In the lab, ZnSnAs2 (I-42d) shows a band gap of 0.67 eV. Calculations on chalcopyrite ZnSnAs2 in I-42d with HSE06 yield a theoretical minimum direct energy gap of 0.735 eV.
Calculations on WMoS2Se2 in P3m1 (-1.2% biaxial strain in the (0001) plane) with rev-vdW-DF2 yield an elastic strain energy of 4.402 meV per atom and an average of the two in-plane principal stresses (tension taken as positive) of -3.091 GPa.